Computed values

La2ZnCoO6 (R-3) by DFT-r2SCAN => net magnetization 0.00 μ_B/atom
cubic Ba2 Fe1 Mg1 O6 (Fm-3m) by DFT-r2SCAN => net magnetization 0.20 μ_B/atom
monoclinic Cs1 Mo1 P2 Se7 (C2) by DFT-r2SCAN => net magnetization 0.00 μ_B/atom
EuPd3B (Pm-3m) by DFT-r2SCAN => net magnetization 0.00 μ_B/atom
monoclinic Fe1 O4 V1 (Cc) by r2SCAN+U => net magnetization 0.00 μ_B/atom
triclinic Ac2 Co1 Mn1 O6 (P-1) by r2SCAN+U => net magnetization 0.60 μ_B/atom
orthorhombic As1 Fe1 O4 (Pmn2_1) by r2SCAN+U => net magnetization 0.00 μ_B/atom
Tl3MnBr5 (C2/c) by r2SCAN+rVV10 => net magnetization 0.00 μ_B/atom
hexagonal Ag1 Si1 Th1 (P-6m2) by DFT-r2SCAN (remark: the magnetic order is undecided) => net magnetization 0.11 μ_B/atom
cubic Au2 In1 Mn1 (Fm-3m) by DFT-r2SCAN (remark: the magnetic order is undecided) => net magnetization 1.07 μ_B/atom
monoclinic Ag1 N2 Na1 O4 (C2/m) by DFT-r2SCAN => net magnetization 0.00 μ_B/atom
cubic Be12 Na1 Ni1 (Fm-3c) by r2SCAN+rVV10 => net magnetization 0.00 μ_B/atom
orthorhombic Li2 O3 Si1 (Cmc2_1) by PBE0 => net magnetization 0.00 μ_B/atom
cubic TiS2 by DFT-HSE06 => net magnetization 0.00 μ_B/atom
orthorhombic Ce1 Fe1 Ni4 (Cmmm) by DFT-r2SCAN => net magnetization 0.58 μ_B/atom; vs observed: Ce1 Fe1 Ni4 (P6/mmm): saturation moment per atom 0.503 μB
tetragonal Gd1 Ni1 O4 Sr1 (I4mm) by DFT-r2SCAN (remark: the magnetic order is undecided) => net magnetization 1.14 μ_B/atom
orthorhombic Fe1 O3 Sr2 (Immm) by r2SCAN+U => net magnetization 0.00 μ_B/atom
rhombohedral Ca1 Ge1 O3 (R-3) by DFT-r2SCAN => net magnetization 0.00 μ_B/atom
tetragonal Co4 Fe1 Ga2 Mo1 (P4/mmm) by DFT-r2SCAN => net magnetization 1.00 μ_B/atom
EuRh3B2 (P6/mmm) by DFT-r2SCAN => net magnetization 1.16 μ_B/atom; vs observed: EuRh3B2 (phase not stated): saturation moment per atom 0.0933 μB (ground state)
KNaCl2 (R-3m) by r2SCAN+rVV10 => net magnetization 0.00 μ_B/atom
monoclinic Ir2 La1 P2 (C2) by DFT-PBE => net magnetization 0.00 μ_B/atom
triclinic P4 S16 (P-1) by r2SCAN+D3 => net magnetization 0.00 μ_B/atom
trigonal Li1 S4 V3 (P-3m1) by DFT-r2SCAN => net magnetization 0.00 μ_B/atom